First-principles data

| formula | symmetry | method | result |
|---|---|---|---|
| Tl2CdMnF6 | Fm-3m | r2SCAN+U | distance to the next valence band of its spin 0.31 eV |
| Tl2PaBr4F2 | C2/m | r2SCAN+rVV10 | distance to the next valence band of its spin 2.51 eV; distance to the valence top of the other spin 2.54 eV |
| Tl2MnBr3F | Immm | r2SCAN+U+rVV10 | distance to the next valence band of its spin 0.12 eV |
| AgVF5 | C2/c | r2SCAN+U | distance to the next valence band of its spin 0.29 eV |
| TiV2O4 | Fd-3m | r2SCAN+U | distance to the next valence band of its spin 0.00 eV |
| Fr3CrF6 | Fm-3m | r2SCAN+U | distance to the next valence band of its spin 0.00 eV; distance to the valence top of the other spin 2.32 eV |
| Na2PbNpBr8 | P2/m | r2SCAN+rVV10 | distance to the next valence band of its spin 0.35 eV |
| Cs2VF6 | Immm | r2SCAN+U | distance to the next valence band of its spin 2.82 eV; distance to the valence top of the other spin 2.78 eV |
| KCu2TcCl8 | P-1 | r2SCAN+rVV10 | distance to the next valence band of its spin 0.23 eV |
| BaSrMnO4 | I4mm | r2SCAN+U | distance to the next valence band of its spin 0.00 eV |
| BaMgCoF6 | C2/c | r2SCAN+U | distance to the next valence band of its spin 0.00 eV; distance to the valence top of the other spin 0.87 eV |
| Sr2FeSbO6 | I4/m | r2SCAN+U | distance to the next valence band of its spin 0.16 eV |
| Ba2BiNpO6 | C2/m | r²SCAN | distance to the next valence band of its spin 0.43 eV |
| NiPO4 | P21/c | r2SCAN+U | distance to the next valence band of its spin 0.00 eV |
| orthorhombic sodium manganese dioxide | - | r2SCAN+U | distance to the next valence band of its spin 0.50 eV |
| MnNbO3 | P-1 | r2SCAN+U | distance to the next valence band of its spin 1.56 eV |
| La3O3Cl | R-3 | r²SCAN | distance to the next valence band of its spin 0.07 eV |
| C2N3S3 | P21/c | r2SCAN+rVV10 | distance to the next valence band of its spin 0.00 eV |
| VO3 | C2/m | r2SCAN+rVV10 | distance to the next valence band of its spin 0.04 eV |
| alpha-ferrous sulphate | - | r2SCAN+U | distance to the next valence band of its spin 0.14 eV |
| Ca2CoPdO5 | Cmc21 | r2SCAN+U | distance to the next valence band of its spin 0.00 eV |
| Rb2NiPd2O6 | C2/m | r2SCAN+U | distance to the next valence band of its spin 0.00 eV |
| Rb4Pa3US12 | Im-3m | r2SCAN+rVV10 | distance to the next valence band of its spin 0.00 eV |
| CaGdCuS3 | Cmcm | r²SCAN | distance to the next valence band of its spin 0.00 eV |